Computed values

When Au1 Cu1 Ga1 In1 Te4 (I-4, #82) is calculated with HSE06, the CBM effective mass is 0.06 m_e.